First-principles data

crystal	symmetry	system	method	remark	result
Rb2B2Se7	P-1	C replacing B, 1/8 substitution	HSE06	doubtful: two programs disagree under PBEsol	net magnetic moment of the simulation cell (spin only) 1 Bohr magnetons
Ga7P6Sb	R3m	neutral Ga on the P site (site 2 of 6), 42-atom supercell	HSE06	doubtful: a missing or small moment may come from starting with too little spin, or none	net magnetic moment of the simulation cell (spin only) 0.000 Bohr magnetons; largest single-site spin moment (m_max) 0.000 Bohr magnetons